Computed values

According to HSE06, B$_2$PS (P$\bar{3}$m1) has a calculated least direct gap of 3.21 eV, a density of 2.55 g/cm³ and an energy above competing phases of 82 meV/atom.
According to HSE06, TlAuS$_2$ (Cmcm) has a calculated least direct gap of 1.39 eV.
At the HSE06 level, B1 magnesium selenide shows a calculated least direct gap of 3.59 eV. In the lab, MgSe (zinc blende, F-43m) shows a band gap of 4.05 eV (300 K).
According to HSE06, Ag$_6$V$_2$O$_7$ (R$\bar{3}$) has a calculated least direct gap of 1.93 eV.
At the HSE06 level, mercury(II) orthoborate (P$\bar{1}$) shows a calculated least direct gap of 3.98 eV.
At the HSE06 level, MgRhF$_6$ (R$\bar{3}$) shows a calculated least direct gap of 2.32 eV.
According to HSE06, NaReO4 (Pnma) has a calculated least direct gap of 6.20 eV, a calculated band gap with spin-orbit coupling of 6.17 eV, a density of 4.27 g/cm³ and an energy above competing phases of -201 meV/atom. When NaReO4 (I41/a) is measured, the density is 5.24 g/cm³.
According to HSE06, CoAlWO$_6$ (P312) has a calculated least direct gap of 2.81 eV.